Simulation summary

According to r2SCAN+rVV10, Mn2CrF6 in P21 has a magnetization M of 0.00 μB per atom.
According to GGA-PBE, CrTi2O5 in Cmcm has a magnetization M of 0.50 μB per atom.
At the GGA-PBEsol level, rhombohedral CdPoO₃ in R3c shows a magnetization M of 0.00 μB per atom.
At the r2SCAN+U level, rhombohedral MgMo₂O₇ in R3̄m shows a magnetization M of 0.00 μB per atom.
According to GGA-PBE, CrPd7C in I4mm has a magnetization M of 0.43 μB per atom.
At the r2SCAN+rVV10 level, KThCl3F2 in Pnma shows a magnetization M of 0.00 μB per atom.
According to GGA-PBE, orthorhombic CrNi₂B₃ in Cmcm has a magnetization M of 0.00 μB per atom.
According to r²SCAN, RbCd3RhO5 in P2/m has a magnetization M of 0.00 μB per atom.
At the r²SCAN level, monoclinic CsSrCuC₄ in Cm shows a magnetization M of 0.00 μB per atom.
According to GGA-PBE, tetragonal SrWO₄ has a magnetization M of 0.00 μB per atom.
According to r²SCAN, tetragonal Sn₂P₂O₇ in I4₁md has a magnetization M of 0.00 μB per atom.
According to r²SCAN, orthorhombic LiCu(BF₄)F₂ in Ama2 (remark: the magnetic order is undecided) has a magnetization M of 0.11 μB per atom.